DFT results

Formula; Space group; Method; Result; experimental value
FeSn2; P4/mmm; PBEsol; "density of states N(E) averaged over approximately EF ± 0.2 eV 0.770 states/eV per atom; avg. Fermi velocity vF 2.685 10⁵ m/s; spin polarisation in the vicinity of the Fermi level -50.07 %; maximum site-projected spin moment 1.727 μB"; FeSn2 (C16 (CuAl2 type), I4/mcm): ordered moment = 1.64 μB (for Fe, 5 K)
Pt3Se4Te2; P3m1; LDA; density of states N(E) averaged over approximately EF ± 0.2 eV 0.334 states/eV per atom; -